{"formula": "pristine (0001) facet of β-phase Si3N4", "case": "surface N atom (bonded to 2 Si, and to Hf of the adsorbate; 0.3 Å below the adsorbate-free surface's top heavy atom) beside the adsorbed product of the step Hf(NEtMe)4 → Hf(NEtMe)3* + NEtMe*, at a coverage of 0.67/nm²", "xc": "PBEsol ΔSCF on r2SCAN+rVV10 geometries", "remark": "its lab check passed, but had no case like this; the surface is metastable, as it has a lower form; the product may have lower forms", "core-level N 1s binding energy (from the vacuum level of the adsorbate-free surface, calibrated to one measured line) [eV]": 403.10, "core-level N 1s binding-energy shift (relative to the substrate's own line) [eV]": 0.28}
{"formula": "(101)-oriented α-cristobalite SiO2 with a single-silanol surface concentration of 4.9 × 10¹⁴ cm⁻²", "case": "N atom (in C8H21HfN2; bonded to 2 C and Hf; one of 2 alike) of the adsorbed product of the step O-Hf(NEt2)3* → O-HfH(NEt2)2* + EtN=CHMe (earlier: Hf(NEt2)4 binds at O-H and loses NEt2 as HNEt2), at a coverage of 0.61/nm²", "xc": "HSE06 ΔSCF on r2SCAN+rVV10 geometries", "remark": "its lab check passed, but had no case like this; the product may have lower forms", "core-level N 1s binding energy (from the vacuum level of the adsorbate-free surface, calibrated to one measured line) [eV]": 402.69}